Simulation summary

## PdGeTe (Pmn21)
optPBE-vdW results
density of electronic states g(E) within roughly 0.2 eV on either side of the Fermi level: 0.413 states/eV per atom

## zirconium nitride Zr3N2 (R-3m, rhombohedral), pressure: 1.5 GPa
GGA-PBEsol results
remark: doubtful: the average over energy may be far from the value at the Fermi level itself, and can even change the other way
density of electronic states g(E) within roughly 0.2 eV on either side of the Fermi level: 0.550 states/eV per atom

## titanium nitride Ti4N (Pm-3m, cubic), in the Zr4N lattice
MVS results
density of electronic states g(E) within roughly 0.2 eV on either side of the Fermi level: 0.961 states/eV per atom
near-EF spin polarization: -31.99 %
maximum local spin moment: 0.980 μB

## Y2SnAlC (P4/mmm)
r²SCAN results
density of electronic states g(E) within roughly 0.2 eV on either side of the Fermi level: 0.464 states/eV per atom

## Mg-Co-Ag compound Mg2CoAg (P4/mmm, tetragonal)
LAK results
density of electronic states g(E) within roughly 0.2 eV on either side of the Fermi level: 0.404 states/eV per atom
mean Fermi velocity ⟨vF⟩: 5.063 10⁵ m/s

## AsGaPTl (R3m, rhombohedral)
WC results
density of electronic states g(E) within roughly 0.2 eV on either side of the Fermi level: 0.034 states/eV per atom

## Ti-Mo-Cu compound Ti2Mo2Cu (I4/mmm, tetragonal)
r²SCAN results
density of electronic states g(E) within roughly 0.2 eV on either side of the Fermi level: 0.943 states/eV per atom
free-carrier plasma energy averaged over all directions: 4.436 eV
Drude plasma frequency for light polarized in the basal plane: 4.919 eV
orientationally averaged ρλ figure of merit: 9.256 10⁻¹⁶ Ω m²
basal-plane resistivity scaling figure of merit (ρ0λ): 7.604 10⁻¹⁶ Ω m²

## Ti-W-Cu compound TiWCu (P4/nmm, tetragonal), biaxially strained by +3.6% in the (110) plane
r²SCAN results
density of electronic states g(E) within roughly 0.2 eV on either side of the Fermi level: 0.515 states/eV per atom
free-carrier plasma energy averaged over all directions: 4.229 eV
orientationally averaged ρλ figure of merit: 12.45 10⁻¹⁶ Ω m²
strain energy: 35.93 meV per atom
direction-averaged in-plane stress σip (positive for tension): 10.20 GPa

## BaPdGe3 (I4mm), at 2 GPa
SCAN results
density of electronic states g(E) within roughly 0.2 eV on either side of the Fermi level: 0.358 states/eV per atom

## tantalum zirconium carbide Ta2Zr4C3 (P3m1, trigonal)
vdW-DF3-opt1 results
density of electronic states g(E) within roughly 0.2 eV on either side of the Fermi level: 0.978 states/eV per atom

## titanium tantalum antimonide TiTaSb (I4/mmm, tetragonal)
rev-vdW-DF2 results
density of electronic states g(E) within roughly 0.2 eV on either side of the Fermi level: 0.644 states/eV per atom

## platinum nickel silicide PtNi2Si2 (P4/mbm, tetragonal)
WC results
density of electronic states g(E) within roughly 0.2 eV on either side of the Fermi level: 0.163 states/eV per atom